First-principles data

crystal & symmetry & system & theory & calculated E_gap [eV] & expt. \\
\hline
GaBiO3(11-20) & R-3 & 7.8 Å slab & HSE06 & 4.33 & - \\
AuLiP2 & C2/m & - & HSEsol & 0.68 & - \\
ZnSc3N & R-3c & - & HISS & 0.00 & - \\
arsenic trioxide & P2_1 & two-dimensional crystal, 1L & HSE06+D3 & 5.05 & bulk As2O3 (phase not stated): band gap = 4.0 eV (approximate value) \\
Cu2BaS2 & Pnma & - & LDA & 1.11 & band gap = 2.3 eV (α) \\
RbFr4Br5(010) & Immm & 3.6 Å slab & HSE06 & 4.87 & - \\
Sc5SbTe4(001) & I4/m & 8.7 Å slab & HSE06 & 0.00 & - \\
IrNb2HfO8 & Cmmm & - & r2SCAN & 0.00 & - \\